TM predicts that VPbO3 in P21/m (↑↓↑↓ spin stacking of (010) planes) has a net magnetic moment of 0.0 μB/atom. WC predicts that CoCs2SeSF in Cm (remark: doubtful: it includes the strain energy of another functional's geometry) has a formation energy of -1.2 eV/atom. DFT-PBEsol predicts that Au2SiTe3 in Cm has a density of states within about 0.4 eV of the Fermi level of 0.397 states/eV per atom. BLYP gives niobium diboride in P6/mmm (using the WB2 cell parameters) a density of states within about 0.2 eV of the Fermi level of 0.344 states/eV per atom and a mean Fermi velocity of 8.452 10⁵ m/s. MS2 gives CaTeF6 in C2/m (remark: doubtful: it includes the strain energy of another functional's geometry) a formation energy of -2.7 eV/atom. MACE-MPA-0 (machine-learned potential) gives SrPbSSe in R3m (on the lattice of SrCaSSe) a shear modulus (Hill average) of 29.64 GPa, a Young's modulus (Hill average) of 77.02 GPa, an elastic constant C11 of 101.8 GPa, an elastic constant C12 of 36.31 GPa, an elastic constant C13 of 52.57 GPa and an elastic constant C33 of 88.57 GPa. PET-MAD-S 1.6 (machine-learned potential) predicts that Cu5Si in Amm2 has a formation energy of 0.0 eV/atom. hybrid DFT (HSE06) predicts that Rb2K2AuBr2Cl in P2/m has a computed band gap of 3.7 eV. DFT-PBEsol predicts that Ge3ZnS3Se in R3m has a volume of 19 Å³/atom. PET-MAD-S 1.6 (machine-learned potential) gives Cu2AgSc2 in I4/mmm a bulk modulus of 88 GPa. r2SCAN+rVV10 predicts that SnAsS3 in C2/m has a density of 3.950 g/cm³, a mean distance to the nearest neighbour of 2.433 Å, a lattice constant a of 13.98 Å, a lattice constant b of 3.707 Å, a lattice constant c of 9.642 Å and a β of the conventional cell of 102.8 °. hybrid DFT (HSE06) gives Cd2OSe in I-42d (at 2 GPa) a computed band gap of 0.9 eV. PET-OMat-S (machine-learned potential) gives SnCu3 in P63/mmc (shear strain of +4.5% between the [0001] and [11-20] directions) an energy relative to the unstrained cell of 4.693 meV/atom and a shear stress of 2.318 GPa. rVV10 gives C20H10N2 in P-1 (at 4 gigapascals) (remark: doubtful: the cell isn't fully relaxed) a lowest optical phonon at the zone centre (negative if imaginary) of 59.86 cm⁻¹. PET-OMAD-S (machine-learned potential) gives GaInS3 in P61 a volume of 23 Å³/atom. TM predicts that AlCoRuZr in F-43m has a density of states within about 0.2 eV of the Fermi level of 0.105 states/eV per atom. HSE06+D3(BJ) gives V2NbSe4Te2 in P3m1 (remark: doubtful: it includes the strain energy of another functional's geometry) a formation energy of -0.7 eV/atom. MS-B86bl predicts that C5H12O4 in I-4 (at 8 GPa) has a computed band gap of 6.1 eV. hybrid DFT (HSE06) gives SbGaNAs in Pmm2 a computed band gap of 0.0 eV. SevenNet-0 (machine-learned potential) gives Nb3Zr3Ge2Si in P-62m a lowest optical phonon at the zone centre (negative if imaginary) of 51.58 cm⁻¹. MACE-MPA-0+D3(BJ) (machine-learned potential) gives AlGa2As3 in Cmc21 a volume of 23 Å³/atom. PBEsol+SOC gives TiUCsTe5 in Pmma a net magnetic moment of 0.2 μB/atom. GLLB-SC gives Zn3CdSSe3 in Cm a mean electron effective mass of 0.13 m_e. MACE-MPA-0 (machine-learned potential) gives Al2InZr in P4/mmm a lowest optical phonon at the zone centre (negative if imaginary) of 115.0 cm⁻¹. HSE06+D3 gives niobium pentoxide in P-1 (at 8 gigapascals) a longest distance from O to its first shell of neighbours of 2.201 Å and a change in volume of -20.32 %. r2SCAN+rVV10 gives In4CuAu2 in R-3m a formation energy of -0.2 eV/atom. PET-OMat-S+D3(BJ) (machine-learned potential) gives Mg2CdZnTe4 in I-42m a volume of 32 Å³/atom. SevenNet-l3i5 (machine-learned potential) gives LiRbCs4O2Se in P4/mmm a bulk modulus of 19 GPa. DFT (r2SCAN) predicts that Hf3S4Te2 in C2/m (remark: doubtful: it includes the strain energy of another functional's geometry) has a formation energy of -1.5 eV/atom. PET-OMAD-S+D3(BJ) (machine-learned potential) predicts that tetragonal H4NI has an elastic constant C44 of 11.56 GPa and a Poisson's ratio (Hill average) of 0.178. MS-B86bl predicts that Ga3Al3Mg2Fe in P-62m (remark: doubtful: it includes the strain energy of another functional's geometry) has a formation energy of 0.0 eV/atom. DFT (r2SCAN) predicts that MoW3O12 in Pmm2 (-1% equibiaxial strain in (010)) (remark: doubtful) has a hole mass (harmonic mean over directions) of 1.601 m_e.